1. AcPt (Pnma): DFT-r2SCAN net magnetization 0.0 μ_B/atom
2. Li2Se (dilithium selenide) (P4/nmm): DFT-r2SCAN net magnetization 0.0 μ_B/atom
3. NbS2Cl2 (C2/c): r2SCAN+rVV10 net magnetization 0.0 μ_B/atom
4. NaGaH4 (Cmcm): DFT-r2SCAN net magnetization 0.0 μ_B/atom
5. CeThN2Te (P4/nmm): DFT-r2SCAN net magnetization 0.0 μ_B/atom
6. LiVO3 (lithium metavanadate) (R3c): DFT-r2SCAN net magnetization 0.0 μ_B/atom
7. Ca2IrI (R-3m): r2SCAN+rVV10 net magnetization 0.0 μ_B/atom
8. Zn2PoO3Cl2 (Pnma): r2SCAN+rVV10 net magnetization 0.0 μ_B/atom
9. AcAgTe2 (P-421m): r2SCAN+rVV10 net magnetization 0.0 μ_B/atom
10. TaVO5 (P4/n): DFT-r2SCAN net magnetization 0.0 μ_B/atom
11. LiSmHoAl (F-43m): DFT-r2SCAN (remark: 4f moments left out) net magnetization 0.0 μ_B/atom
12. Sr2AgPBr2 (R-3m): r2SCAN+rVV10 net magnetization 0.0 μ_B/atom
13. Pd2Hg (Immm): r2SCAN+rVV10 net magnetization 0.0 μ_B/atom
14. Tl2HfF6 (Fm-3m): DFT-r2SCAN net magnetization 0.0 μ_B/atom
15. Ag9Cu8Ga21O36 (P-3m1): DFT-PBEsol net magnetization 0.0 μ_B/atom
16. Li2PdNbO2 (P-6m2): DFT-r2SCAN net magnetization 0.0 μ_B/atom
17. MgB4 (magnesium tetraboride) (C2/m): DFT-r2SCAN net magnetization 0.0 μ_B/atom
18. ordered SnSe0.5S0.5 (Pmc2_1): rev-vdW-DF2 net magnetization 0.0 μ_B/atom
19. 2H-BaNiO3 (P63/mmc): r2SCAN+rVV10 net magnetization 0.0 μ_B/atom
20. 2H-tungsten disulphide: optB86b-vdW net magnetization 0.0 μ_B/atom
21. KGe5As5P2 (P2_1/c): r2SCAN+rVV10 net magnetization 0.0 μ_B/atom
22. CaGa2S4 (calcium gallium sulfide) (Cccm): DFT-r2SCAN net magnetization 0.0 μ_B/atom
23. Ti2Ga (P6_3/mmc): DFT-r2SCAN net magnetization 0.2 μ_B/atom
24. Li2ZnSe2 (R3m): DFT-r2SCAN net magnetization 0.0 μ_B/atom
25. LiTi4Si4 (Pm): DFT-r2SCAN net magnetization 0.0 μ_B/atom
26. CsSbTe2 (R3m): r2SCAN+rVV10 net magnetization 0.0 μ_B/atom
27. ZrNbP (Pnma): DFT-r2SCAN net magnetization 0.0 μ_B/atom
28. LiRaF3 (Pm-3m): r2SCAN+rVV10 net magnetization 0.0 μ_B/atom
29. PdGe (palladium monogermanide) (Pm-3m): DFT-r2SCAN net magnetization 0.0 μ_B/atom
30. NbPdZn2 (Fm-3m): DFT-r2SCAN net magnetization 0.0 μ_B/atom
31. Ag4CoScO4 (P2/m): DFT-r2SCAN net magnetization 0.0 μ_B/atom
32. Li2TiP2 (I-42d): r2SCAN+rVV10 net magnetization 0.0 μ_B/atom